DFT results

Al₂InSc₂ (Cmmm) by r2SCAN meta-GGA => per-atom electron population of the occupied Sc(3d) states 1.9, scandium 3d band centre (filled states only, Fermi level at zero) -1.45 eV, per-atom electron population of the occupied In(5s) states 1.1, indium 5s band centre (filled states only, Fermi level at zero) -5.91 eV, per-atom electron population of the occupied In(5p) states 2.4, indium 5p band centre (filled states only, Fermi level at zero) -2.56 eV
InPt₂Ba₂ (Immm) by r2SCAN meta-GGA => per-atom electron population of the occupied In(5p) states 2.5, indium 5p band centre (filled states only, Fermi level at zero) -2.33 eV
AlCuCoZr (F4̄3m) by r2SCAN meta-GGA => per-atom electron population of the occupied Al(3p) states 2.7, aluminum 3p band centre (filled states only, Fermi level at zero) -3.17 eV
C₁₅H₁₀Cl₂O (P1̄) by r2SCAN+rVV10 => per-atom electron population of the occupied C(2p) states 2.8, centre of gravity of the occupied C 2p states with respect to the top of the valence band -4.73 eV, per-atom electron population of the occupied H(1s) states 0.7, centre of gravity of the occupied H 1s states with respect to the top of the valence band -5.70 eV, per-atom electron population of the occupied O(2p) states 4.6, centre of gravity of the occupied O 2p states with respect to the top of the valence band -2.93 eV
Mg3RuZn8 (P3m1) by r2SCAN meta-GGA => per-atom electron population of the occupied Ru(4d) states 8.0, ruthenium 4d band centre (filled states only, Fermi level at zero) -1.83 eV, per-atom electron population of the occupied Zn(3d) states 10, zinc 3d band centre (filled states only, Fermi level at zero) -8.06 eV
Rh₃Fe₂V (Cmmm) by r2SCAN meta-GGA => per-atom electron population of the occupied V(3d) states 3.7, vanadium 3d band centre (filled states only, Fermi level at zero) -2.38 eV, per-atom electron population of the occupied Fe(3d) states 6.5, iron 3d band centre (filled states only, Fermi level at zero) -3.60 eV, per-atom electron population of the occupied Rh(4d) states 8.4, rhodium 4d band centre (filled states only, Fermi level at zero) -3.04 eV
MgCaRaP₂ (Cmc2₁) by r2SCAN+rVV10 => per-atom electron population of the occupied P(3p) states 5.0, centre of gravity of the occupied P 3p states with respect to the top of the valence band -1.54 eV
Bi₃Rh₄La₂Sb (P4̄m2) by r2SCAN meta-GGA => per-atom electron population of the occupied Sb(5p) states 3.3, antimony 5p band centre (filled states only, Fermi level at zero) -3.75 eV
Sn₃Rh₄Sr₂Sb (P4̄m2) by r2SCAN meta-GGA => per-atom electron population of the occupied Rh(4d) states 8.6, rhodium 4d band centre (filled states only, Fermi level at zero) -2.42 eV, per-atom electron population of the occupied Sn(5s) states 1.5, tin 5s band centre (filled states only, Fermi level at zero) -7.85 eV, per-atom electron population of the occupied Sn(5p) states 2.8, tin 5p band centre (filled states only, Fermi level at zero) -3.05 eV
ErNd₂Na₃S₆ (C2/m) by r2SCAN meta-GGA => per-atom electron population of the occupied Nd(5d) states 1.8, per-atom electron population of the occupied Er(5d) states 1.8, per-atom electron population of the occupied S(3p) states 4.9, centre of gravity of the occupied S 3p states with respect to the top of the valence band -1.39 eV
VCr₂AlS₆ (R3) by r2SCAN meta-GGA => per-atom electron population of the occupied Al(3p) states 1.7, per-atom electron population of the occupied Cr(3d) states 4.7, centre of gravity of the occupied Cr 3d states with respect to the top of the valence band -2.45 eV, per-atom electron population of the occupied V(3d) states 3.6, centre of gravity of the occupied V 3d states with respect to the top of the valence band -1.90 eV, per-atom electron population of the occupied S(3p) states 4.7
MgB₄ (Pnma) by r2SCAN meta-GGA => per-atom electron population of the occupied B(2p) states 2.7, centre of gravity of the occupied B 2p states with respect to the top of the valence band -5.89 eV
InAu₂Pd₆ (C2/m) by r2SCAN meta-GGA => per-atom electron population of the occupied Pd(4d) states 9.4, palladium 4d band centre (filled states only, Fermi level at zero) -2.28 eV, per-atom electron population of the occupied Au(5d) states 9.7, gold 5d band centre (filled states only, Fermi level at zero) -4.18 eV, per-atom electron population of the occupied In(5s) states 1.1, indium 5s band centre (filled states only, Fermi level at zero) -6.37 eV
In₄Ti₈CN₃ (P3̄m1) by r2SCAN meta-GGA => per-atom electron population of the occupied C(2p) states 3.4, carbon 2p band centre (filled states only, Fermi level at zero) -3.65 eV, per-atom electron population of the occupied N(2p) states 4.1, nitrogen 2p band centre (filled states only, Fermi level at zero) -5.69 eV
Sn₃Ru₄Sc (I4/mmm) by r2SCAN meta-GGA => per-atom electron population of the occupied Sn(5p) states 2.6, tin 5p band centre (filled states only, Fermi level at zero) -4.14 eV
In₃AgCu₂La₃ (P6̄2m) by r2SCAN meta-GGA => per-atom electron population of the occupied La(5d) states 2.2, lanthanum 5d band centre (filled states only, Fermi level at zero) -1.96 eV, per-atom electron population of the occupied La(4f) states 0.2, lanthanum 4f band centre (filled states only, Fermi level at zero) -1.38 eV, per-atom electron population of the occupied Cu(3d) states 9.7, copper 3d band centre (filled states only, Fermi level at zero) -3.17 eV
LiNbO3-type TiNiO₃ by r2SCAN+U => per-atom electron population of the occupied Ni(3d) states 8.2, centre of gravity of the occupied Ni 3d states with respect to the top of the valence band -2.53 eV, per-atom electron population of the occupied Ti(3d) states 1.9, centre of gravity of the occupied Ti 3d states with respect to the top of the valence band -3.55 eV, per-atom electron population of the occupied O(2p) states 5.0, centre of gravity of the occupied O 2p states with respect to the top of the valence band -2.95 eV
Cr₂MnBaO₈ (P3̄m1) by r2SCAN+U => per-atom electron population of the occupied Ba(5p) states 5.9, centre of gravity of the occupied Ba 5p states with respect to the top of the valence band -11.36 eV, per-atom electron population of the occupied Mn(3d) states 5.1, centre of gravity of the occupied Mn 3d states with respect to the top of the valence band -2.18 eV, per-atom electron population of the occupied Cr(3d) states 3.9, centre of gravity of the occupied Cr 3d states with respect to the top of the valence band -4.78 eV
KFrSe₅ (Cm) by r2SCAN+rVV10 => per-atom electron population of the occupied K(3p) states 6.0, centre of gravity of the occupied K 3p states with respect to the top of the valence band -13.78 eV, per-atom electron population of the occupied Se(4p) states 4.4, centre of gravity of the occupied Se 4p states with respect to the top of the valence band -2.70 eV
SnRh₂La₄ (Cc) by r2SCAN meta-GGA => per-atom electron population of the occupied La(5d) states 2.1, lanthanum 5d band centre (filled states only, Fermi level at zero) -1.90 eV, per-atom electron population of the occupied La(4f) states 0.2, lanthanum 4f band centre (filled states only, Fermi level at zero) -1.79 eV, per-atom electron population of the occupied Rh(4d) states 8.3, rhodium 4d band centre (filled states only, Fermi level at zero) -2.53 eV
TlGdC₂O₆ (C2/c) by r2SCAN meta-GGA => per-atom electron population of the occupied Gd(4f) states 7.1, centre of gravity of the occupied Gd 4f states with respect to the top of the valence band -2.88 eV, per-atom electron population of the occupied C(2p) states 1.4, centre of gravity of the occupied C 2p states with respect to the top of the valence band -6.11 eV, per-atom electron population of the occupied O(2p) states 4.7, centre of gravity of the occupied O 2p states with respect to the top of the valence band -3.21 eV
Ru₅NiZr₆ (Immm) by r2SCAN meta-GGA => per-atom electron population of the occupied Zr(4d) states 2.9, zirconium 4d band centre (filled states only, Fermi level at zero) -2.88 eV, per-atom electron population of the occupied Ni(3d) states 8.8, nickel 3d band centre (filled states only, Fermi level at zero) -2.58 eV, per-atom electron population of the occupied Ru(4d) states 7.4, ruthenium 4d band centre (filled states only, Fermi level at zero) -2.81 eV
Cd3GeBr8 (R-3m) by r2SCAN+rVV10 => per-atom electron population of the occupied Cd(4d) states 10, centre of gravity of the occupied Cd 4d states with respect to the top of the valence band -7.88 eV, per-atom electron population of the occupied Ge(4s) states 2.0, centre of gravity of the occupied Ge 4s states with respect to the top of the valence band -6.02 eV, per-atom electron population of the occupied Ge(4p) states 1.7, per-atom electron population of the occupied Br(4p) states 5.5
MgYLa₂O (P4/mmm) by r2SCAN+rVV10 => per-atom electron population of the occupied La(5d) states 2.4, lanthanum 5d band centre (filled states only, Fermi level at zero) -1.21 eV, per-atom electron population of the occupied La(4f) states 0.1, lanthanum 4f band centre (filled states only, Fermi level at zero) -1.94 eV, per-atom electron population of the occupied Y(4d) states 1.8, yttrium 4d band centre (filled states only, Fermi level at zero) -1.45 eV
AuCu₂AsSe₄ (I4̄2m) by r2SCAN meta-GGA => per-atom electron population of the occupied Cu(3d) states 9.7, copper 3d band centre (filled states only, Fermi level at zero) -2.37 eV, per-atom electron population of the occupied Au(5d) states 9.7, gold 5d band centre (filled states only, Fermi level at zero) -3.75 eV, per-atom electron population of the occupied As(4s) states 1.7, arsenic 4s band centre (filled states only, Fermi level at zero) -12.42 eV
Cu₃AsF₁₂ (Im3̄m) by r2SCAN meta-GGA => per-atom electron population of the occupied Cu(3d) states 8.9, copper 3d band centre (filled states only, Fermi level at zero) -2.62 eV, per-atom electron population of the occupied As(4s) states 0.6, arsenic 4s band centre (filled states only, Fermi level at zero) -11.87 eV, per-atom electron population of the occupied As(4p) states 0.9, arsenic 4p band centre (filled states only, Fermi level at zero) -8.08 eV
Y₂As₄O₉ (P1̄) by r2SCAN meta-GGA => per-atom electron population of the occupied O(2p) states 4.9, centre of gravity of the occupied O 2p states with respect to the top of the valence band -3.14 eV
Au₅La₄Ba (P4/mmm) by r2SCAN meta-GGA => per-atom electron population of the occupied Au(5d) states 9.6, gold 5d band centre (filled states only, Fermi level at zero) -4.81 eV
Sc3Pd5In (P63/mcm) by r2SCAN meta-GGA => per-atom electron population of the occupied Sc(3d) states 1.7, scandium 3d band centre (filled states only, Fermi level at zero) -2.56 eV, per-atom electron population of the occupied Pd(4d) states 9.3, palladium 4d band centre (filled states only, Fermi level at zero) -3.32 eV, per-atom electron population of the occupied In(5s) states 1.1, indium 5s band centre (filled states only, Fermi level at zero) -6.17 eV
In₃CdNa₃Br₈ (R3̄m) by r2SCAN+rVV10 => per-atom electron population of the occupied Cd(4d) states 10, centre of gravity of the occupied Cd 4d states with respect to the top of the valence band -8.13 eV, per-atom electron population of the occupied In(5s) states 1.9, centre of gravity of the occupied In 5s states with respect to the top of the valence band -2.45 eV, per-atom electron population of the occupied In(5p) states 0.8, per-atom electron population of the occupied Br(4p) states 5.6
V4RuIr3 (Pmc21) by r2SCAN meta-GGA => per-atom electron population of the occupied V(3d) states 3.8, vanadium 3d band centre (filled states only, Fermi level at zero) -2.61 eV, per-atom electron population of the occupied Ru(4d) states 7.3, ruthenium 4d band centre (filled states only, Fermi level at zero) -3.07 eV, per-atom electron population of the occupied Ir(5d) states 7.9, iridium 5d band centre (filled states only, Fermi level at zero) -3.90 eV
InFeAg₂O₄ (P3̄m1) by r2SCAN+U => per-atom electron population of the occupied In(5p) states 0.7, centre of gravity of the occupied In 5p states with respect to the top of the valence band -4.09 eV, per-atom electron population of the occupied O(2p) states 5.1, centre of gravity of the occupied O 2p states with respect to the top of the valence band -3.34 eV